ωB97M-V//ωB97X-D3(BJ) run on gaseous Co2(CO)8, name: dicobalt octacarbonyl (remark: spin-contaminated) finished: Co 3d character of the added electron's orbital in the geometry-optimised anion = 62 %, C 2s character of the added electron's orbital in the geometry-optimised anion = 17 %, C 2p character of the added electron's orbital in the geometry-optimised anion = 12 %, O 2p character of the added electron's orbital in the geometry-optimised anion = 6 %, rms radius of the added electron's orbital at the anion equilibrium geometry = 1.7 Å